wurtzite gallium nitride, S–Li defect pair (SN–LiGa), charge +1, spin 1, about Cs symmetry, nucleus: Ga with 4 N at 1.92 to 1.98 Å, 1.98 Å from the atom with the most spin, mean of 2 alike by DD-PBE0 on HSE06 geometries => quadrupole coupling eQVzz/h of ⁶⁹Ga 21.4 MHz, net spin on the atom (in its Voronoi cell) 0.000 electrons